Calculated properties

Q: What does MACE-MPA-0+D3(BJ) (machine-learned potential) give for Ga₃InAlP₅ (space group Cm)?
A: The G_VRH is 39.59 GPa, the Hill-averaged Young's modulus is 102.8 GPa, the highest zone-center phonon frequency of the computed cell is 430.6 cm⁻¹, the alloy formation enthalpy from the Imm2 parent compounds In₂Ga₃P₅ and Al₂Ga₃P₅ is 4.968 meV atom⁻¹, the Poisson's ratio from the Hill-averaged bulk and shear moduli is 0.298 and the Vickers hardness (empirical model) is 5.979 GPa.

Q: What does LDA give for AlAsSiS (space group P3m1)?
A: The electron band mass is 0.55 m_0.

Q: What does LDA give for P substituting for O (next to 5 Hf and 1 Zr) in Hf3ZrO (space group P1) (1 in 6) (remark: doubtful: it includes the strain energy of another functional's geometry)?
A: The substitution energy is 5.03 eV.

Task: estimate the PBEsol result for sulfur-site antimony (site 2 of 2) in In₃ScS₆ (space group R3) (1/18 substitution).
Answer: substitution energy 2.51 eV

Q: What does HSE06 give for a neutral hydrogen-site vacancy in CdCaPH (space group P6₃mc) (32-atom supercell, referenced to the pure elements) (remark: doubtful: it includes the strain energy of another functional's geometry)?
A: The formation energy is 0.77 eV.

Q: What does PBEsol give for NiPt₄Sr₂Ge₃ (space group P4̄m2)?
A: The formation energy is -0.70 eV per atom.

Task: estimate the PBEsol result for Al₄Ag₃Co (space group C222).
Answer: volume per atom 14.9 Å³/atom

Task: estimate the GAM result for platinum-site nickel (site 1 of 3) in monoclinic Pt₃Si (1/24 substitution).
Answer: density of states within about 0.4 eV of the Fermi energy 0.369 states/eV per atom